First-principles data

* Ge-doped antipolar orthorhombic Pbca ZrO₂ with 6.25% of the cation sites occupied by Ge, ε_xx = ε_yy = -3% referred to the polar phase's (001) plane, this phase's own lowest-energy orientation, one SQS realization, Zr₃₀Ge₂O₆₄: HSE06 on r2SCAN+rVV10 geometries (remark: not checked against measurements) offset of the highest occupied level from that of the polar Pca2_1 film, aligned at the anions 0.09 eV, E_CBM − E_CBM(polar Pca21 film), aligned at the anions -0.33 eV
* antipolar Pbca phase of HfO₂ with Al substituted on 6.25% of the cation sites and 1.56% of the O sites vacant for charge compensation, ε_xx = ε_yy = +1% referred to the polar phase's (111) plane, this phase's own lowest-energy orientation, one SQS realization, Hf₃₀Al₂O₆₃: HSE06 on r2SCAN+rVV10 geometries (remark: not checked against measurements) offset of the highest occupied level from that of the polar Pca2_1 film, aligned at the anions 0.06 eV, E_CBM − E_CBM(polar Pca21 film), aligned at the anions 0.20 eV
* tetragonal (P42/nmc) HfO2 with Si on 6.25% of the cation sites, clamped to the polar phase's (001) plane at +1% biaxial strain, in its own lowest orientation, one quasi-random Hf30Si2O64 cell: HSE06 on r2SCAN+rVV10 geometries (remark: not checked against measurements; the polar phase is strongly distorted; the tetragonal cell is distorted, and is tetragonal only on average) offset of the highest occupied level from that of the polar Pca2_1 film, aligned at the anions -0.11 eV, E_CBM − E_CBM(polar Pca21 film), aligned at the anions 0.06 eV
* polar orthorhombic (Pca21) ZrO₂ with Sr on 3.12% of the cation sites and compensating vacancies on 1.56% of the O sites, ε_xx = ε_yy = 0% referred to the polar phase's (001) plane, this phase's own lowest-energy orientation, one SQS realization, Zr₃₁SrO₆₃: HSE06 on r2SCAN+rVV10 geometries (remark: not checked against measurements) offset of the highest occupied level from that of the polar Pca2_1 film, aligned at the anions 0.00 eV, E_CBM − E_CBM(polar Pca21 film), aligned at the anions 0.00 eV